Calculated properties

When CaHf<sub>5</sub>TiTaCo<sub>7</sub>Sb<sub>7</sub>As (R3m) is calculated with PBEsol, the G-modulus is 73 GPa and the Young's modulus is 184 GPa. When Pd<sub>3</sub>Se<sub>4</sub> (C2/m) is calculated with r2SCAN+rVV10, the G-modulus is 26 GPa and the Young's modulus is 70 GPa. When NdNiGe<sub>3</sub> (Cmmm) is calculated with r2SCAN, the G-modulus is 72 GPa and the Young's modulus is 175 GPa. When Ba<sub>3</sub>Pb<sub>2</sub>Si<sub>3</sub>O<sub>11</sub> (P-6) is calculated with r2SCAN, the G-modulus is 26 GPa and the Young's modulus is 65 GPa. When Au3K2RbP2 (R-3m) is calculated with r2SCAN+rVV10, the G-modulus is 12 GPa and the Young's modulus is 33 GPa. We ran r2SCAN on Sc<sub>3</sub>RhO<sub>6</sub> (R-3) and found that its G-modulus is 73 GPa and its Young's modulus is 193 GPa. We ran r2SCAN+U on LaLuV<sub>2</sub>O<sub>6</sub> (P2<sub>1</sub>) and found that its G-modulus is 61 GPa and its Young's modulus is 166 GPa. When LiZr<sub>4</sub>S<sub>7</sub> (P-3m1) is calculated with r2SCAN+rVV10, the G-modulus is 30 GPa and the Young's modulus is 74 GPa. When KCuTe4 (P212121) is calculated with r2SCAN, the G-modulus is 8 GPa and the Young's modulus is 21 GPa. We ran r2SCAN+rVV10 on AgZn<sub>2</sub>InTe<sub>4</sub> (I-42m) and found that its G-modulus is 18 GPa and its Young's modulus is 49 GPa. When Zr<sub>2</sub>PTe<sub>2</sub> (R-3m) is calculated with r2SCAN+D4, the G-modulus is 27 GPa and the Young's modulus is 67 GPa. We ran r2SCAN on CsRbWO<sub>2</sub>F<sub>4</sub> (Ama2) and found that its G-modulus is 12 GPa and its Young's modulus is 32 GPa. We ran r2SCAN+U on CrMoSiO<sub>6</sub> (P4<sub>2</sub>nm) and found that its G-modulus is 146 GPa and its Young's modulus is 370 GPa. We ran r2SCAN on Li<sub>2</sub>Cd<sub>3</sub>SiTe<sub>6</sub> (P1) and found that its G-modulus is 15 GPa and its Young's modulus is 38 GPa. We ran r2SCAN on Nb2Ni (I4/mcm) and found that its G-modulus is 65 GPa and its Young's modulus is 177 GPa. We ran r2SCAN+rVV10 on Zn3Ru8Te19 (Pmn21) and found that its G-modulus is 61 GPa and its Young's modulus is 151 GPa. We ran r2SCAN on LaPdO2 (P4/mmm) and found that its G-modulus is 47 GPa and its Young's modulus is 129 GPa. We ran r2SCAN on TaB (Cmcm) and found that its G-modulus is 228 GPa and its Young's modulus is 547 GPa. We ran r2SCAN on MgTiB<sub>4</sub> (Pmmm) and found that its G-modulus is 196 GPa and its Young's modulus is 444 GPa. When MoPo2 (P63/mmc) is calculated with r2SCAN+D4, the G-modulus is 24 GPa and the Young's modulus is 58 GPa. We ran PBEsol on Y<sub>2</sub>Cu<sub>3</sub>Zn<sub>8</sub>Al<sub>6</sub> (R-3m) and found that its G-modulus is 68 GPa and its Young's modulus is 168 GPa. When MnCo<sub>2</sub>B<sub>4</sub> (Immm) is calculated with r2SCAN, the G-modulus is 161.5 GPa. We ran PBEsol on TiNb<sub>3</sub>C<sub>3</sub> (Pm-3m) and found that its G-modulus is 106 GPa and its Young's modulus is 281 GPa. When Lu<sub>2</sub>ZnGaGeAsO<sub>2</sub> (R3m) is calculated with r2SCAN, the G-modulus is 54 GPa and the Young's modulus is 137 GPa.